Computed values

Formula & Space group & Case & Theory & Mean distance to the nearest neighbour [Å] & Distance between the film's outermost nuclei [Å] & Shortest distance between two atoms [Å] \\
\hline
HgZnS₂ & R3m & (112̄0) face, 7.9 Å thick film & DFT-HSE06 & 2.348 & 6.678 & 2.281 \\
Pd₆Au₅Ag & P2/m & (001) face, 20.6 Å thick film & DFT-r2SCAN & 2.823 & 18.56 & 2.812 \\